Computed values

Task: estimate the HSE result for a (100) film of CaCo4As2 (about 14 Å thick (on the ordered crystal's own axes), with Bi for the outermost As).
Answer: theoretical bandgap energy 0.00 eV

Q: What does SCAN give for a (112̄0)-oriented surface of hexagonal MgO (P6₃mc, No. 186) (8.1 Å film)?
A: The IP is 5.78 eV.
In experiments on MgO (Fm-3m), the ionisation energy is 6.7 eV (MIES).

Q: What does LDA give for rhombohedral GeTe₃Ti (R3̄, No. 148)?
A: The V/N is 26.1 A^3/atom.

Q: What does r²SCAN give for I substituting for Se (site 2 of 2) in Y6Ge2SbSe3 (P-1) (1 in 12)?
A: The density of states N(E) averaged over approximately EF ± 0.4 eV is 0.230 states/eV per atom.